Calculated properties

zinc blende gallium monoarsenide, Ga–Zn complex (Ga$_{\mathrm{As}}$–Zn$_{\mathrm{Ga}}$), charge state -1 by DFT-r2SCAN (remark: such values missed their lab check; one k-point can split like atoms by about 0.3 eV) => initial-state chemical shift of the As 3d binding energy with respect to the defect-free host, averaged over 3 atoms located 3.0 Å from the center of the defect -0.33 eV, As 3d binding energy shift relative to defect-free bulk in the initial-state approximation (single atom 4.3 Å from the defect centre) -0.30 eV, initial-state chemical shift of the As 3d binding energy with respect to the defect-free host, averaged over 3 atoms located 5.1 Å from the center of the defect -0.23 eV